First-principles data

Task: estimate the LDA on PBEsol geometries result for Rh lattice sites left vacant at random in rhodium monosilicide (P213) (c = 6.2/100 per lattice site, or 12% relative to Rh sites only).
Answer: N(E_F) 0.21 states/(eV atom)